[PET-OMat-S (machine-learned potential)] monoclinic Sc2Nb2AuAg in Cm (remark: without LO-TO splitting): top optical phonon = 269 cm⁻¹
[DFT (PBE)] rhombohedral Ga5P2As2Sb in R3m (remark: without LO-TO splitting): top optical phonon = 342 cm⁻¹
[DFT-LDA] rhombohedral ScGeBiTe4 in R3m (remark: without LO-TO splitting): top optical phonon = 236 cm⁻¹
[PET-MAD-S 1.6 (machine-learned potential)] BeZn3S3Se in R3m (remark: without LO-TO splitting): top optical phonon = 609 cm⁻¹
[PBE+D3(BJ)] Sb2STe2 in R3m (remark: without LO-TO splitting): top optical phonon = 210 cm⁻¹
[DFT (PBEsol)] orthorhombic ordered NbAs0.5P0.5 in Imm2 (remark: without LO-TO splitting): top optical phonon = 378 cm⁻¹
[PET-OMat-S (machine-learned potential)] HfTiSi4 in F222 (remark: without LO-TO splitting): top optical phonon = 384 cm⁻¹
[PET-MAD-S 1.6+D3(BJ) (machine-learned potential)] monoclinic BiSb3Se4Te2 in Pm (remark: without LO-TO splitting): top optical phonon = 202 cm⁻¹
[PET-MAD-S 1.6 (machine-learned potential)] monoclinic Rb2CaHfSe4 in C2/m (remark: without LO-TO splitting): top optical phonon = 224 cm⁻¹
[PET-OMAD-S (machine-learned potential)] orthorhombic NbWO4 in Cmmm (remark: without LO-TO splitting): top optical phonon = 703 cm⁻¹
[DFT (PBEsol)] monoclinic InGaAlN3 in Cm (remark: without LO-TO splitting): top optical phonon = 702 cm⁻¹
[PET-MAD-S 1.6 (machine-learned potential)] rhombohedral BeGeAs2 in R3m (remark: without LO-TO splitting): top optical phonon = 525 cm⁻¹
[DFT (PBEsol)] GeBiTe2 in P2/m (remark: without LO-TO splitting): top optical phonon = 121 cm⁻¹
[PET-OMat-S (machine-learned potential)] monoclinic RuCoAl2 in P2_1 (remark: without LO-TO splitting): top optical phonon = 404 cm⁻¹
[MACE-MPA-0 (machine-learned potential)] trigonal Sn3STe2 in P-3m1 (remark: without LO-TO splitting): top optical phonon = 182 cm⁻¹
[PET-MAD-S 1.6 (machine-learned potential)] rhombohedral InBP2 in R3m (remark: without LO-TO splitting): top optical phonon = 718 cm⁻¹
[PET-OMat-S (machine-learned potential)] trigonal SnSi2Ge3 in P3m1 (remark: without LO-TO splitting): top optical phonon = 377 cm⁻¹
[MACE-MPA-0+D3(BJ) (machine-learned potential)] monoclinic ScGaO3 in C2/m (remark: without LO-TO splitting): top optical phonon = 700 cm⁻¹
[EAM (force field)] FeCoNi in P3m1 (remark: without LO-TO splitting): top optical phonon = 266 cm⁻¹
[MACE-MPA-0 (machine-learned potential)] tetragonal HfTiNbN3 in I4mm (remark: without LO-TO splitting): top optical phonon = 564 cm⁻¹
[MACE-MPA-0 (machine-learned potential)] tetragonal Ti2PtZn in P4mm (remark: without LO-TO splitting): top optical phonon = 271 cm⁻¹
[PBE+D3] Sn4SeS7 in P3m1 (remark: without LO-TO splitting): top optical phonon = 321 cm⁻¹
[DFT (PBEsol)] PtNi3Al4 in Cmmm (remark: without LO-TO splitting): top optical phonon = 388 cm⁻¹
[SevenNet-0 (machine-learned potential)] rhombohedral Cu2InAlO4 in R-3m (remark: without LO-TO splitting): top optical phonon = 741 cm⁻¹